Simulation summary

Mo3Cu2Rb2O12 (C2/c, No. 15); r2SCAN+U; volume: 17.4 Å³ per atom
Th3NpN6 (R-3); HSE06; calculated band gap: 2.60 eV